crystal & space group & case & theory & remark & bulk modulus [GPa] & measured \\
\hline
hcp argon & - & - & PET-MAD-S 1.6+D3(BJ) (machine-learned potential) & - & 3 & Ar (fcc, Fm-3m): bulk modulus 2.7 GPa \\
YTiPt$_{2}$ & #123 & with the lattice vectors of YHfPt$_{2}$ & r2SCAN meta-GGA & - & 104 & - \\
RuSb$_{4}$ & #20 & - & DFT-LDA & - & 96 & - \\
barium iron tantalate & #123 & - & MACE-MPA-0 (machine-learned potential) & not the ground state & 141 & - \\
RbCdCl2Br & P4/mmm & on the lattice of CsCdCl2Br & HSE06 hybrid DFT & - & 28 & - \\
TaNi$_{7}$ & #139 & - & PET-OMat-S (machine-learned potential) & - & 205 & - \\
lithium perrhenate & #110 & - & PBE0 & - & 26 & - \\
CoPdAuAgSn$_{4}$ & #8 & - & PET-OMat-S (machine-learned potential) & - & 79 & - \\